Simulation summary

| compound | system | functional | remark | W 4f7/2 binding energy (referenced to the Fermi level, calibrated to one measured line) [eV] | W 4f7/2 core-level shift with respect to the substrate line [eV] |
|---|---|---|---|---|---|
| bare W(110) slab | surface W atom (bonded to 10 W, and to C of the adsorbate; level with the adsorbate-free surface's top heavy atom) beside intact adsorbed C2H4, coverage 0.88 per nm² | PBEsol ΔSCF on r²SCAN+rVV10 geometries | its lab check passed, but had no case like this | 31.29 | -0.10 |